DFT results

PBEsol predicts that a sheet of ordered ReTe1.5S0.5 (with the lattice vectors of W2Te3S) has a mean nearest-neighbour (NN) spacing of 2.520 Å, a thickness d from the bottommost to the topmost atom of 3.702 Å and an avg. NN distance at the Re site (6 neighbors) of 2.637 Å. PBE predicts that PtPdNi2 (I4/mmm) (on the lattice of CoPdNi2) has a mean nearest-neighbour (NN) spacing of 2.577 Å and an avg. NN distance at the Pt site (12 neighbors) of 2.578 Å. PBE predicts that ordered Zr0.5Ti0.5Si2 (#22) (+1.6% strain along [010], no Poisson relaxation) has a mean nearest-neighbour (NN) spacing of 2.609 Å, a shortest bond length from Ti to its first coordination sphere of 2.641 Å and a distance from titanium to the furthest atom in its first coordination sphere of 3.325 Å. PBE gives SrLaGaO4 (I4mm) (on the lattice of SrYGaO4) a mean nearest-neighbour (NN) spacing of 2.079 Å and an avg. NN distance at the La site (9 neighbors) of 2.604 Å. PBE gives RhAgCd2 (#225) (with the lattice vectors of AuAgCd2) a mean nearest-neighbour (NN) spacing of 2.934 Å and an avg. NN distance at the Rh site (8 neighbors) of 2.934 Å. PBEsol gives LiAu6Cd (#123) (+1.5% shear, axes [110] and [001]) a mean nearest-neighbour (NN) spacing of 2.819 Å, a shortest bond length from Li to its first coordination sphere of 2.802 Å and a distance from lithium to the furthest atom in its first coordination sphere of 2.870 Å. PBEsol gives TiC (#216) (with the lattice vectors of SnC) a mean nearest-neighbour (NN) spacing of 2.180 Å and an avg. NN distance at the Ti site (4 neighbors) of 2.180 Å. PBEsol predicts that Sn3Si3C4Ge2 (#8) (+3% biaxial (001) strain at constant perpendicular cell length) has a mean nearest-neighbour (NN) spacing of 2.079 Å, a shortest bond length from Ge to its first coordination sphere of 2.336 Å and a distance from germanium to the furthest atom in its first coordination sphere of 2.654 Å.